First-principles data

- product adduct of the vapor-phase abstraction step ReCl5 + CH3 → ReCl4 + CH3Cl, quartet: ωB97X-D3(BJ) Re-Cl distance (bond that the reaction breaks) 2.54 Å, Re-Cl Mayer bond order (bond that the reaction breaks) 0.42, C-Cl distance (bond that the reaction forms) 1.79 Å, C-Cl Mayer bond order (bond that the reaction forms) 0.90